monoclinic SnBNSe [P21] / r²SCAN+rVV10 / magnetic moment 0.0 μB per atom
B2 NiGa / r²SCAN / magnetic moment 0.0 μB per atom
ZnTiO3 [P1] / r²SCANh / magnetic moment 0.0 μB per atom
monoclinic SrCaLuInTe4 [P2/m] / r²SCAN / magnetic moment 0.0 μB per atom